Q: What does r2SCAN give for the Lu_{Nb} defect in CuAu-type IrNb (dopant: Lu, 25%)?
A: The unit cell dimension a is 2.954 Å, the c lattice constant is 3.774 Å, the avg. dopant–NN distance (12 neighbors) is 2.861 Å and the lattice volume change on a per-atom basis is 3.943 %.